First-principles data

- orthorhombic calcium copper zinc silicide Ca2CuZn4Si3 (C222), Sb at the Si position (4-fold site), on 1 of 9 sublattice sites: PBEsol substitution energy E_sub -0.1 eV